Relaxed structures from a DFT study of the reaction HCl* → Cl* + H* on Ru/Si-terminated CsCl-type RuSi(110) precovered with 3.1 Cl per nm²

They can include metastable forms and reference structures, such as a clean host or a free molecule. Learned potentials proposed many of the starting structures, and made any amorphous part.

A slab (Cl3Ru32Si32), relaxed in rev-vdW-DF2 with the first 32 atoms held:
67
Lattice="10.1525 0 0 -3.3842 9.5719 0 0 0 22.5" pbc="T T F"
Ru 0.846 1.196 6
Si 3.384 1.196 6
Ru 5.922 1.196 6
Si 8.46 1.196 6
Si 0 3.59 6
Ru 2.538 3.59 6
Si 5.076 3.59 6
Ru 7.614 3.59 6
Ru -0.846 5.982 6
Si 1.692 5.982 6
Ru 4.23 5.982 6
Si 6.768 5.982 6
Si -1.692 8.375 6
Ru 0.846 8.375 6
Si 3.384 8.375 6
Ru 5.922 8.375 6
Si 0 0 8.072
Ru 2.538 0 8.072
Si 5.076 0 8.072
Ru 7.614 0 8.072
Ru -0.846 2.393 8.072
Si 1.692 2.393 8.072
Ru 4.23 2.393 8.072
Si 6.768 2.393 8.072
Si -1.692 4.786 8.072
Ru 0.846 4.786 8.072
Si 3.384 4.786 8.072
Ru 5.922 4.786 8.072
Ru -2.538 7.179 8.072
Si 0 7.179 8.072
Ru 2.538 7.179 8.072
Si 5.076 7.179 8.072
Ru 0.861 1.184 10.093
Ru 5.914 1.204 10.103
Ru 2.548 3.589 10.112
Ru 7.605 3.595 10.103
Ru -0.842 5.978 10.103
Ru 4.233 5.973 10.112
Ru 0.852 8.373 10.103
Ru 5.94 8.365 10.094
Si 3.383 1.196 10.159
Si 8.465 1.193 10.156
Si 0.005 3.581 10.197
Si 5.093 3.578 10.223
Si 1.691 5.984 10.162
Si 6.769 5.983 10.16
Si -1.703 8.383 10.221
Si 3.393 8.374 10.197
Ru 7.651 0.041 12.124
Ru 9.283 2.346 12.125
Ru 2.55 0.062 12.153
Ru 4.162 2.349 12.164
Si 1.612 2.434 12.177
Si -1.609 4.703 12.243
Ru 0.847 4.865 12.158
Ru 5.94 4.863 12.164
Ru 7.559 7.144 12.155
Si -0.073 7.231 12.164
Ru 2.462 7.155 12.158
Si 5.011 7.242 12.176
Si 1.799 9.521 12.248
Si 6.748 2.408 12.27
Si 3.485 4.713 12.259
Si -3.362 9.557 12.349
Cl 4.002 0.796 14.248
Cl 2.319 5.544 14.221
Cl 7.345 5.533 14.251
